Compound & Symmetry & Method & Bulk modulus [GPa] & lab value \\
\hline
CsScAl4CTe2Se4 & I-4m2 & DFT (r2SCAN) & 65 & - \\
TlScO2 & R-3m & DFT (r2SCAN) & 112 & - \\
KGeTaO5 & Pna21 & DFT (r2SCAN) & 70 & - \\
ordered Hg0.8Cd0.2Te & P3m1 & r²SCAN+rVV10 & 43 & - \\
orthorhombic As2O5 & - & r²SCAN+rVV10 & 98 & bulk modulus 78.1 GPa \\
Pt2AgAu3 & Cmcm & r²SCAN+rVV10 & 190 & - \\
CsHf6Zr3N12 & C2/m & DFT (r2SCAN) & 84 & - \\
SrCoGa6 & P4/mmm & DFT (r2SCAN) & 77 & - \\